Calculated properties

AuSn2 (Fm-3m), on the lattice of IrSn2 by PBEsol => average DOS within approximately ±0.2 eV of the Fermi level 0.473 states/eV per atom, Fermi velocity averaged over the Fermi surface 9.811 10⁵ m/s
cubic lutetium dihydride, (111) in-plane biaxial strain of -1% by r2SCAN => average DOS within approximately ±0.2 eV of the Fermi level 0.180 states/eV per atom, Fermi velocity averaged over the Fermi surface 7.713 10⁵ m/s, energy difference ΔE with respect to the unstrained lattice 2.070 meV/atom, average in-plane stress (tensile positive) -2.505 GPa
orthorhombic Cu3AsP2Cl2 (Fmm2, orthorhombic), external pressure of 4.5 GPa by PBE+U => average DOS within approximately ±0.2 eV of the Fermi level 0.274 states/eV per atom
trigonal NiCo2Si6 (nickel cobalt silicide) (P-3m1, trigonal), external pressure of 5 GPa by rev-vdW-DF2 => average DOS within approximately ±0.2 eV of the Fermi level 0.230 states/eV per atom
RuAs (Pnma), -3% uniaxial strain along [001] by AM05 => average DOS within approximately ±0.2 eV of the Fermi level 0.947 states/eV per atom
tetragonal Li4Na2HgPb intermetallic (P4/mmm, tetragonal), (001) in-plane biaxial strain of -0.8% by PBEsol => average DOS within approximately ±0.2 eV of the Fermi level 0.430 states/eV per atom, energy difference ΔE with respect to the unstrained lattice 0.416 meV/atom, average in-plane stress (tensile positive) -0.315 GPa
hexagonal molybdenum monocarbide (MoC) (P63/mmc, hexagonal), at the lattice parameters of MoN by r2SCAN+rVV10 => average DOS within approximately ±0.2 eV of the Fermi level 0.337 states/eV per atom, Fermi velocity averaged over the Fermi surface 3.779 10⁵ m/s
Au3CuSn4 (C2/m), -2% biaxial strain in the (001) plane by PBEsol => average DOS within approximately ±0.2 eV of the Fermi level 0.335 states/eV per atom, energy difference ΔE with respect to the unstrained lattice 6.602 meV/atom, average in-plane stress (tensile positive) -2.425 GPa
tetragonal Ca2Pb3Ga3 intermetallic (P-4m2, tetragonal), at the lattice parameters of Ca2Pb3Si3 by PW91 => average DOS within approximately ±0.2 eV of the Fermi level 0.404 states/eV per atom
GaAlNAs (P3m1), +1.6% biaxial strain in the (0001) plane by PBEsol => average DOS within approximately ±0.2 eV of the Fermi level 0.097 states/eV per atom, energy difference ΔE with respect to the unstrained lattice 5.100 meV/atom, average in-plane stress (tensile positive) 3.138 GPa
trigonal Ge2SiC (P3m1, trigonal), external pressure of 0.5 GPa by LDA => average DOS within approximately ±0.2 eV of the Fermi level 0.403 states/eV per atom, Fermi velocity averaged over the Fermi surface 6.629 10⁵ m/s
tetragonal Co6PtNi intermetallic (P4/mmm, tetragonal) by PW91 => average DOS within approximately ±0.2 eV of the Fermi level 1.095 states/eV per atom, spin polarisation of the electronic states near the Fermi level -69.14 %, max. atomic spin moment ms 1.732 μB
orthorhombic NbZr2O6 (niobium zirconium oxide) (Immm, orthorhombic), (001) in-plane biaxial strain of -1.6% by PBE => average DOS within approximately ±0.2 eV of the Fermi level 0.615 states/eV per atom, energy difference ΔE with respect to the unstrained lattice 6.904 meV/atom, average in-plane stress (tensile positive) -6.413 GPa
tetragonal HfCoGa5 intermetallic (P4/mmm, tetragonal) by PBE => average DOS within approximately ±0.2 eV of the Fermi level 0.374 states/eV per atom
tetragonal KLaMn2O6 (potassium lanthanum manganese oxide) (P4/mmm, tetragonal), magnetic ordering: ferromagnetic by PBEsol (remark: doubtful) => average DOS within approximately ±0.2 eV of the Fermi level 0.190 states/eV per atom, spin polarisation of the electronic states near the Fermi level 99.35 %
orthorhombic Fe4CoNi intermetallic (Amm2, orthorhombic), +0.75% [010]/[100] shear strain by PBE => average DOS within approximately ±0.2 eV of the Fermi level 0.922 states/eV per atom, spin polarisation of the electronic states near the Fermi level -63.91 %, max. atomic spin moment ms 2.744 μB, energy difference ΔE with respect to the unstrained lattice 0.248 meV/atom, shear component of the stress tensor 0.902 GPa